formula	case	theory	result
MoSe2	neutral Mo-on-Se antisite in a sheet, under -1% of biaxial strain in its plane, 36-atom cell	GGA-PBE	out-of-plane distance between the outermost atoms 3.645 Å; mean radial displacement of the defect's first coordination shell (positive outward) 0.004 Å; largest displacement magnitude among host-lattice atoms 0.161 Å
Mo4SSeTe6	neutral vacant Mo site (Vac_Mo) (next to 2 Mo, 1 S and 5 Te) in a sheet, 24-atom supercell	GGA-PBEsol	out-of-plane distance between the outermost atoms 10.31 Å; mean radial displacement of the defect's first coordination shell (positive outward) 0.063 Å; largest displacement magnitude among host-lattice atoms 0.823 Å
ordered GeS<sub>0.5</sub>Se<sub>0.5</sub>	Va<sub>Ge</sub><sup>×</sup> (next to 2 S and 1 Se) in a sheet, 32-atom simulation cell	GGA-PBE	out-of-plane distance between the outermost atoms 2.873 Å; mean radial displacement of the defect's first coordination shell (positive outward) 0.317 Å; largest displacement magnitude among host-lattice atoms 0.352 Å
TaMoSe<sub>4</sub>	Va<sub>Se</sub><sup>×</sup> (next to 2 Mo and 1 Ta) in a sheet, 36-atom simulation cell	GGA-PBE	out-of-plane distance between the outermost atoms 3.449 Å; mean radial displacement of the defect's first coordination shell (positive outward) 0.240 Å; largest displacement magnitude among host-lattice atoms 0.570 Å
As<sub>2</sub>S<sub>3</sub>	Va<sub>S</sub><sup>×</sup> (site 1 of 6) in a sheet, 20-atom simulation cell	GGA-PBEsol	out-of-plane distance between the outermost atoms 2.704 Å; mean radial displacement of the defect's first coordination shell (positive outward) -0.378 Å; largest displacement magnitude among host-lattice atoms 1.163 Å
NbSnS4	Al substituting for Sn in a sheet, 16.7% Al	GGA-PBEsol	out-of-plane distance between the outermost atoms 3.120 Å; average distance from the impurity site to the 6 nearest atoms 2.434 Å; ΔA<sub>atom</sub>/A<sub>atom</sub> -1.322 %
Ga<sub>6</sub>Se<sub>3</sub>Te<sub>2</sub>S	Te<sub>Se</sub><sup>×</sup> (site 1 of 2) in a sheet, 36-atom simulation cell	GGA-PBEsol	out-of-plane distance between the outermost atoms 5.151 Å; mean radial displacement of the defect's first coordination shell (positive outward) 0.054 Å; largest displacement magnitude among host-lattice atoms 0.070 Å
Pb<sub>3</sub>SiC<sub>2</sub>	Va<sub>Si</sub><sup>×</sup> in a sheet, 24-atom simulation cell	GGA-PBEsol	out-of-plane distance between the outermost atoms 8.891 Å; mean radial displacement of the defect's first coordination shell (positive outward) 0.115 Å; largest displacement magnitude among host-lattice atoms 2.053 Å